Calculated properties

At the r2SCAN+rVV10 level, Rh2VTe2 (Pbam, no. 55) shows a site magnetic moment (max.) of 1.52 μB, a magnetisation μ_0M of 0.00 T, an absolute value of the spin polarization at E_F of 0.00 % and an energy by which FM order is favored over the best competing order of -38 meV per magnetic atom.
According to r2SCAN+rVV10, AlSiCN (Pmc21, no. 26) has a calculated density of 3.25 g/cm3, an energy relative to competing phases of 122 meV/atom and an atomisation energy per atom of 6.15 eV/atom.
At the r2SCAN meta-GGA level, Ru5Si3 (Pbam, no. 55) shows a calculated density of 9.52 g/cm3, an energy relative to competing phases of 39 meV/atom, an atomisation energy per atom of 6.13 eV/atom and a Fermi-level density of states of 0.66 per eV per atom.
At the r2SCAN meta-GGA level, NbPtSi(210) (Pnma, no. 62) (remark: on (210), C next to Nb, H to Nb and Si) shows a dissociative chemisorption energy of CH4 with fragments on neighbouring sites at the r²SCAN level of 0.33 eV.
According to r2SCAN meta-GGA, Pt2CuIn (P4/mmm, no. 123) has a bulk modulus B of 190 GPa.
According to r2SCAN meta-GGA, TlAg7Al8S16 (I-4, no. 82) has a calculated density of 4.02 g/cm3, an energy relative to competing phases of 40 meV/atom and an atomisation energy per atom of 3.95 eV/atom.
At the r2SCAN meta-GGA level, the (041) surface of YScAl (Cmcm) shows a workfunction of 3.4 eV.
At the the study of a defect (r2SCAN+rVV10, against HSE06's band edges) level, substitutional Cu on the Hg site in cinnabar (HgS) shows an E_f(defect) at E_F = (E_V + E_C)/2 for the most favorable chemical potentials of 0.79 eV.
According to r2SCAN's bands and phonons, by Fröhlich's formula, Na4MgSi2Se6 (C2) has a Fröhlich α (electron or hole, whichever is larger) with r2SCAN phonons of 3.4.
According to r2SCAN+rVV10, Cd3TeSe2(101) (Cc, no. 9) has a surface energy σ of 0.4 J m-2.
At the r2SCAN meta-GGA level, interstitial C in Zr3PbO (Cmcm) shows a change in the cell's net magnetic moment due to a single carbon interstitial of 0.00 μB.
At the an optimally tuned hybrid with spin-orbit coupling level, TeS4O14 (P21/c) shows a calculated bandgap energy of 7.0 eV.
At the r2SCAN+rVV10 level, Bi7WAs8S24 (P1, no. 1) shows a site magnetic moment (max.) of 1.42 μB, a magnetisation μ_0M of 0.00 T and an energy by which FM order is favored over the best competing order of -21 meV per magnetic atom.
According to r2SCAN+rVV10, BaYCuTe3 (Cmcm) has a net magnetization of 0.0 μ_B/atom.
At the r2SCAN meta-GGA level, V8Ga (I4/mmm, no. 139) shows a net magnetization of 0.0 μ_B/atom.
At the r2SCAN+rVV10 level, Ba8As5Cl(121) (I-4, no. 82) (remark: perhaps lowered by a distortion) shows a surface energy σ of 0.7 J m-2.
According to r2SCAN meta-GGA, SrBe2N2(103) (I4/mcm, no. 140) has a surface energy σ of 1.2 J m-2.
At the r2SCAN meta-GGA level, Fe3HfO8 (Immm, no. 71) shows a calculated density of 6.19 g/cm3, an energy relative to competing phases of 92 meV/atom and an atomisation energy per atom of 5.52 eV/atom.
According to RPBE, SrNi2Si(100) (Pmmn, no. 59) has an adsorption energy of intact N2 (RPBE) of -0.45 eV.
According to HSE06 hybrid DFT, Ra3Ti2O7 (Fmm2, no. 42) has an enthalpy of formation of -3.0 eV/atom.
According to HSE06 hybrid DFT, MnTi7O8(SO4)8 (P1, no. 1) has a calculated bandgap energy of 3.1 eV.
According to an optimally tuned hybrid, cubic antiperovskite Li3OCl has a calculated bandgap energy of 7.9 eV.
At the r2SCAN+rVV10 level, YBiS3 (P21/m, no. 11) shows an enthalpy of formation of -1.4 eV/atom.
At the r2SCAN meta-GGA level, LaIr3B2 (P6/mmm, no. 191) shows a rigidity modulus of 114 GPa and a Young's modulus of elasticity of 296 GPa.